Calculated properties

trigonal Sr$_6$N$_3$Cl$_2$F in P$\bar{3}$m1, gap: HSE06, wavelength: 589, thickness: 500 | r²SCAN with independent particles and HSE06's gap | spread in the absorption edge across light polarizations: 0.03 eV | linear absorption coefficient at a wavelength of 589 nm: 0.00 per μm | theoretical maximum solar cell efficiency for a film 500 nm thick: 4.5 % | independent-particle electronic dielectric constant: 4.19 | Abbe no.: 10.8
monoclinic KYSiS$_4$ in P2$_1$, gap: HSE06, wavelength: 589, thickness: 500 | r²SCAN with independent particles and HSE06's gap | spread in the absorption edge across light polarizations: 0.16 eV | linear absorption coefficient at a wavelength of 589 nm: 0.00 per μm | theoretical maximum solar cell efficiency for a film 500 nm thick: 0.0 % | independent-particle electronic dielectric constant: 4.49 | Abbe no.: 21.0
tetragonal tristrontium aluminate in I4/mmm, gap: HSE06, wavelength: 589, thickness: 500 | r²SCAN with independent particles and HSE06's gap | spread in the absorption edge across light polarizations: 0.69 eV | linear absorption coefficient at a wavelength of 589 nm: 0.00 per μm | theoretical maximum solar cell efficiency for a film 500 nm thick: 0.0 % | independent-particle electronic dielectric constant: 3.24 | Abbe no.: 47.2
chalcopyrite MgSnAs2 in I-42d, gap: G0W0, wavelength: 589, thickness: 500 | r²SCAN+rVV10 with independent particles and G0W0's gap | spread in the absorption edge across light polarizations: 0.10 eV | linear absorption coefficient at a wavelength of 589 nm: 5.36 per μm | theoretical maximum solar cell efficiency for a film 500 nm thick: 28.7 % | independent-particle electronic dielectric constant: 9.17
monoclinic Sr$_3$Al$_2$P$_4$ in C2/c, gap: HSE06, wavelength: 589, thickness: 500 | r²SCAN with independent particles and HSE06's gap | spread in the absorption edge across light polarizations: 0.24 eV | linear absorption coefficient at a wavelength of 589 nm: 0.08 per μm | theoretical maximum solar cell efficiency for a film 500 nm thick: 10.8 % | independent-particle electronic dielectric constant: 7.34
CuAu-ordered Ga2AsP in P-4m2, gap: HSE06, wavelength: 589, thickness: 500 | r²SCAN with independent particles and HSE06's gap | spread in the absorption edge across light polarizations: 0.03 eV | linear absorption coefficient at a wavelength of 589 nm: 1.56 per μm | theoretical maximum solar cell efficiency for a film 500 nm thick: 19.7 % | independent-particle electronic dielectric constant: 9.67
orthorhombic BaSiN$_2$ in Cmce, gap: HSE06, wavelength: 589, thickness: 500 | r²SCAN with independent particles and HSE06's gap | spread in the absorption edge across light polarizations: 0.09 eV | linear absorption coefficient at a wavelength of 589 nm: 0.00 per μm | theoretical maximum solar cell efficiency for a film 500 nm thick: 0.0 % | independent-particle electronic dielectric constant: 4.67 | Abbe no.: 26.4
cubic magnesium monoxide in Fm$\bar{3}$m, gap: G0W0, wavelength: 589, thickness: 500 | r²SCAN with independent particles and G0W0's gap | spread in the absorption edge across light polarizations: 0.00 eV | linear absorption coefficient at a wavelength of 589 nm: 0.00 per μm | theoretical maximum solar cell efficiency for a film 500 nm thick: 0.0 % | independent-particle electronic dielectric constant: 2.65 | Abbe no.: 91.3 [experiment: electronic permittivity = 2.95 (NaCl type, infrared reflectivity oscillator fit)]
pyrochlore yttrium dititanate, gap: HSE06, wavelength: 589, thickness: 500 | r²SCAN with independent particles and HSE06's gap | spread in the absorption edge across light polarizations: 0.00 eV | linear absorption coefficient at a wavelength of 589 nm: 0.00 per μm | theoretical maximum solar cell efficiency for a film 500 nm thick: 0.0 % | independent-particle electronic dielectric constant: 4.75 | Abbe no.: 24.4
Zn2GaO2N in P63mc, gap: HSE06, wavelength: 589, thickness: 500 | r²SCAN with independent particles and HSE06's gap | spread in the absorption edge across light polarizations: 0.20 eV | linear absorption coefficient at a wavelength of 589 nm: 0.00 per μm | theoretical maximum solar cell efficiency for a film 500 nm thick: 12.5 % | independent-particle electronic dielectric constant: 4.22
rhombohedral MgInGaO$_4$ in R3m, gap: HSE06, wavelength: 589, thickness: 500 | r²SCAN with independent particles and HSE06's gap | spread in the absorption edge across light polarizations: 0.31 eV | linear absorption coefficient at a wavelength of 589 nm: 0.00 per μm | theoretical maximum solar cell efficiency for a film 500 nm thick: 0.1 % | independent-particle electronic dielectric constant: 3.44 | Abbe no.: 32.7
triclinic Hg$_3$Cd$_8$SnS$_{12}$ in P1, gap: HSE06, wavelength: 589, thickness: 500 | r²SCAN with independent particles and HSE06's gap | spread in the absorption edge across light polarizations: 0.01 eV | linear absorption coefficient at a wavelength of 589 nm: 4.01 per μm | theoretical maximum solar cell efficiency for a film 500 nm thick: 21.0 % | independent-particle electronic dielectric constant: 6.34
monoclinic Rb$_3$CuO$_2$ in P2$_1$/c, gap: HSE06, wavelength: 589, thickness: 500 | r²SCAN with independent particles and HSE06's gap | spread in the absorption edge across light polarizations: 0.06 eV | linear absorption coefficient at a wavelength of 589 nm: 0.00 per μm | theoretical maximum solar cell efficiency for a film 500 nm thick: 1.1 % | independent-particle electronic dielectric constant: 3.13 | Abbe no.: 19.3
orthorhombic BaZn$_2$O$_3$ in Immm, gap: HSE06, wavelength: 589, thickness: 500 | r²SCAN with independent particles and HSE06's gap | spread in the absorption edge across light polarizations: 0.38 eV | linear absorption coefficient at a wavelength of 589 nm: 0.00 per μm | theoretical maximum solar cell efficiency for a film 500 nm thick: 0.2 % | independent-particle electronic dielectric constant: 4.00 | Abbe no.: 30.3
monoclinic CrMo$_7$Br$_{16}$Cl$_8$ in Cm, gap: HSE06, wavelength: 589, thickness: 500 | r²SCAN+U+rVV10 with independent particles and HSE06's gap | spread in the absorption edge across light polarizations: 0.02 eV | linear absorption coefficient at a wavelength of 589 nm: 0.00 per μm | theoretical maximum solar cell efficiency for a film 500 nm thick: 10.1 % | independent-particle electronic dielectric constant: 4.41
orthorhombic Ca$_3$Ti$_2$O$_7$ in Cmc2$_1$, gap: HSE06, wavelength: 589, thickness: 500 | r²SCAN with independent particles and HSE06's gap | spread in the absorption edge across light polarizations: 0.41 eV | linear absorption coefficient at a wavelength of 589 nm: 0.00 per μm | theoretical maximum solar cell efficiency for a film 500 nm thick: 0.0 % | independent-particle electronic dielectric constant: 4.43 | Abbe no.: 23.5